Simulation summary

Hf_Rh in Rh(110) (site depth 1.2 Å) by rev-vdW-DF2 → vertical offset of Hf above the highest atoms of the clean substrate -1.05 Å, Hf offset from the lattice site 0.15 Å, Hf–Rh NN distance 2.65 Å, net Bader charge of Hf 1.57 e, Δr_max (host atoms) 0.11 Å